Compound & Symmetry & Functional & Magnetic moment per atom [μ_B/atom] \\
\hline
Zn$_{2}$AlCr$_{3}$O$_{8}$ & R-3m & r²SCAN & 0.00 \\
Cs$_{2}$LiFeF$_{6}$ & P4/mmm & r²SCAN+U & 0.00 \\